We ran HSE06 ΔSCF on a Si atom (bonded to 1 H at 1.49 Å and 3 Si at 2.34 to 2.37 Å; 0.7 Å into the Si from the interface) in a stack of SiO2/Si(110) system with nitrogen incorporation (remark: atoms' shifts narrowly missed their lab check; one small model of the interface; the frozen core made Si's shifts 12% too large in test molecules) and found that its Si 2p CLS vs. mean BE inside the Si is -0.06 eV.
When the (H_{i} + Ga_{Si}) complex in Si (charge 0, atom: Si with 3 Si at 2.34 to 2.35 Å and 1 Ga at 2.35 Å, 2.4 Å from the defect) is calculated with HSE06 ΔSCF on r2SCAN geometries (remark: such values missed their lab check; one k-point can split like atoms by about 0.3 eV; the frozen core may make Si's shifts 10 to 20% too large), the Si 2p core-electron binding energy shift (ΔCEBE) relative to the pristine lattice is -0.34 eV.
We ran PBEsol ΔSCF on HSE06 geometries on a Si atom (bonded to 4 C at 1.89 Å; 3.6 Å from the defect's centre; 5.7 Å into the 4H-SiC from the interface at the Si face (0001) of 4H-SiC) at interstitial H (charge -1; 2.5 Å into the 4H-SiC from the interface at the Si face (0001) of 4H-SiC) in a stack of SiO2 on the polar faces of 4H-SiC (remark: atoms' shifts narrowly missed their lab check; one small model of the interface; the frozen core made Si's shifts 12% too large in test molecules) and found that its Si 2p binding energy shift with respect to the average in the interior of defect-free 4H-SiC is -0.33 eV, its Si 2p initial-state shift with respect to the average binding energy in the interior of the 4H-SiC without the defect is -0.33 eV and its total minus initial-state Si 2p core-level shift, both referenced to the mean line inside defect-free 4H-SiC is 0.00 eV.